DFT results

At the GGA-PBEsol level, MgPb4SSe4 in I4/m, tetragonal shows a ΔEf of -0.66 eV per atom.
According to GGA-PBEsol, Zn2NF in Fd-3m has a ΔEf of -0.71 eV per atom.
According to PET-MAD-S 1.6 (machine-learned potential), InScSe2 in C2/m, monoclinic has a ΔEf of -1.34 eV per atom.
At the DFT-LDA level, SrLa2SnO6 in R-3, rhombohedral shows a ΔEf of -3.15 eV per atom.